We ran DFT (PBE) on Mo4CoNi (R-3m) (at 3 gigapascals) and found that its average volume per atom is 15 Å³ per atom.